Simulation summary

Ru₃FeTa₄ in I4/mmm, #139 by DFT (r2SCAN) => mean net atomic charge of Ta from Bader analysis 1.09 e, mean net atomic charge of Fe from Bader analysis -0.45 e, mean net atomic charge of Ru from Bader analysis -1.31 e
Ir₃Ni₁₃ in Amm2, #38 by DFT (r2SCAN) => shear modulus of elasticity 109 GPa, Young's modulus 282 GPa, Poisson's ratio (μ) 0.30, density ρ 12.2 g/cc, bulk modulus B 234 GPa, elastic anisotropy (universal index) 0.77
C16H20O2S in P-1 by r²SCAN+rVV10 shifted to the HSE06 gap => refractive index in the long-wavelength limit 1.72, ε_inf 2.97, n(589 nm) 1.75, Δn(λ → ∞) 0.236, 589 nm birefringence 0.265, Abbe number (ν_d) 33
PuU₂Rb₃O₉ in P-3m1, #164 by hybrid DFT (HSE06) => theoretical electronic band gap 1.3 eV
GaSrAsO in P6₃mc, #186 by DFT (r2SCAN) => r2SCAN band gap before spin-orbit correction 1.78 eV
Nb₅Si₂As in I4/mcm, #140 by DFT (r2SCAN) => cell volume per atom 16 Å³ per atom
W₂TaSe₄S₂ in R3m, #160 by r²SCAN+rVV10 => Ta 5d partial density of states at the Fermi level per eV per Ta atom 1.43, W 5d partial density of states at the Fermi level per eV per W atom 0.14, Se 4p partial density of states at the Fermi level per eV per Se atom 0.029, S 3p partial density of states at the Fermi level per eV per S atom 0.19
RhCoTiHf in F-43m, #216 by DFT (r2SCAN) => ε′(633 nm) 4.9, imaginary part of the dielectric function at 633 nm 19